First-principles data

## triclinic SiGe3N4O2 [P1], +3% isotropic strain within the (001) plane
r²SCAN+rVV10 results
hole mass (harmonic mean over directions): 4.704 m_e

## trigonal MgHg2Zn3Te6 [P3m1], -2.4% isotropic strain within the (10-10) plane
r²SCAN results
hole mass (harmonic mean over directions): 0.231 m_e
energy relative to the unstrained cell: 8.935 meV/atom
mean in-plane stress, positive in tension: -1.877 GPa

## trigonal RbAlSe2O8 [P-3m1], pressure: 8 GPa
TASK results
remark: doubtful
hole mass (harmonic mean over directions): 2.047 m_e

## tetragonal GaBN2 [P-4m2], ε_[110] = +1%, uniaxial
vdW-DF2 results
remark: doubtful: the result may have an error that comes from the set-up or the analysis
hole mass (harmonic mean over directions): 0.613 m_e

## ε-indium sulfide, sheared by +5.4% between the [11-20] and [1-100] axes
r²SCAN results
hole mass (harmonic mean over directions): 0.665 m_e
energy relative to the unstrained cell: 5.812 meV/atom
shear stress: 1.532 GPa

## monoclinic AsOF [Cc], ε_biax = +3% in the (100) plane, all other strains zero
PBEsol+D3 results
hole mass (harmonic mean over directions): 1.667 m_e

## zincite (zinc oxide), sheared by +1.5% between the [11-20] and [1-100] axes
r²SCAN results
hole mass (harmonic mean over directions): 0.579 m_e
energy relative to the unstrained cell: 0.363 meV/atom
shear stress: 0.570 GPa
expt.: unstrained ZnO (wurtzite, P63mc): hole mass 0.59 m_e

## monoclinic CsTlIn2Cl4 [P2/m]
LDA (VWN) results
remark: doubtful
hole mass (harmonic mean over directions): 1.176 m_e

## Cd3Sn2Se3TeS [Cm]
r²SCAN results
hole mass (harmonic mean over directions): 1.355 m_e

## chloranil (C6Cl4O2), pressure: 1.5 GPa
LDA results
hole mass (harmonic mean over directions): 1.840 m_e

## monoclinic BeCuGaSe3 [Cc]
PBEsol results
remark: doubtful
hole mass (harmonic mean over directions): 0.314 m_e

## monoclinic C2H9N4O4Bi [Cc]
optB88-vdW results
remark: doubtful
hole mass (harmonic mean over directions): 3.464 m_e

## tetragonal K2CdGeO4 [I-4]
LDA results
remark: doubtful
hole mass (harmonic mean over directions): 5.174 m_e

## monoclinic Sr2SnF8 [C2/m]
PBEsol results
remark: doubtful
hole mass (harmonic mean over directions): 2.451 m_e

## urea (CH4N2O) [P-421m], pressure: 1 GPa
r²SCAN+D3(BJ) results
hole mass (harmonic mean over directions): 4.608 m_e

## monoclinic CsKAu2Cl8 [C2]
WC results
hole mass (harmonic mean over directions): 6.311 m_e

## rhombohedral TlIBr6 [R-3m]
r²SCAN results
remark: doubtful
hole mass (harmonic mean over directions): 1.346 m_e

## tetragonal Sn2CdZnSe4 [I-42m]
r²SCAN results
remark: doubtful
hole mass (harmonic mean over directions): 0.531 m_e

## tetragonal HfSnO4 [P-4m2], pressure: 6 GPa
r²SCAN results
hole mass (harmonic mean over directions): 1.593 m_e

## rhombohedral magnesium telluride [R-3m]
mTASK results
hole mass (harmonic mean over directions): 0.571 m_e

## triclinic C9H9ClN2O2 [P-1], ε_biax = +2.4% in the (001) plane, all other strains zero
r²SCAN+D3(BJ)-ATM results
hole mass (harmonic mean over directions): 2.865 m_e
energy relative to the unstrained cell: 0.833 meV/atom
mean in-plane stress, positive in tension: 0.525 GPa

## orthorhombic Ga4Al3N2As5 [Imm2]
TASK results
remark: doubtful
hole mass (harmonic mean over directions): 0.238 m_e

## triclinic C22H24Se4 [P-1], in the unit cell of C22H24S4
r²SCAN+rVV10 results
hole mass (harmonic mean over directions): 1.593 m_e

## C4H10N2O4 [P212121]
rVV10 results
hole mass (harmonic mean over directions): 4.814 m_e

## monoclinic SnSSe [Pm]
r²SCAN+D3(BJ) results
hole mass (harmonic mean over directions): 0.663 m_e

## tetragonal Rb2CdTiO4 [I-4]
PBEsol results
remark: doubtful
hole mass (harmonic mean over directions): 3.447 m_e

## rhombohedral KNaSr2Cl6 [R3], ε_[11-20] = +1.5%, uniaxial
HSE06 results
remark: doubtful
hole mass (harmonic mean over directions): 1.672 m_e

## cubic Sr6N2BiP [Fm-3m]
PBEsol results
remark: doubtful: the gap is so narrow that the bands may be inverted
hole mass (harmonic mean over directions): 0.173 m_e

## rhombohedral SiCl3 [R-3], -1.6% isotropic strain within the (0001) plane
r²SCAN+D3(BJ) results
remark: doubtful
hole mass (harmonic mean over directions): 2.388 m_e

## C8H9NSe [P-1], +0.75% biaxial strain in the (001) plane
r²SCAN+D3(BJ) results
remark: doubtful
hole mass (harmonic mean over directions): 3.346 m_e

## tetragonal ordered ZnTe0.5Se0.5 [P-4m2]
MVS results
hole mass (harmonic mean over directions): 0.354 m_e

## monoclinic C6H7NO3 [P21/m]
r²SCAN+D3(BJ) results
remark: doubtful
hole mass (harmonic mean over directions): 2.624 m_e